Pd2GeSi in Pmn21, In substituting for Ge, 25% In | SCAN | DOS near E_F (about ±0.4 eV) 0.252 states/eV per atom